DFT results

| Compound | System | Functional | Remark | Electron potential energy in vacuum outside the positive polar surface minus that outside the negative one [eV] |
|---|---|---|---|---|
| free-standing (111) slab of polar orthorhombic (Pca21) HfO2 with 5 cation layers | polar axis [001], (1×2) surface cell of 90 Å² with 3 × (OH⁻ adsorbed on the P+ surface, H⁺ on the P− surface) | LDA on r²SCAN+rVV10 geometries | not checked against measurements; sensitive to the arrangement of H | 0.90 |
| a free-standing (101) film of 7 cation layers cut from polar orthorhombic (Pca21) ZrO2 | polar axis c, bare | PBEsol on r²SCAN+rVV10 geometries | not checked against measurements; it may have no barrier to the lower form; only metastable | -1.66 |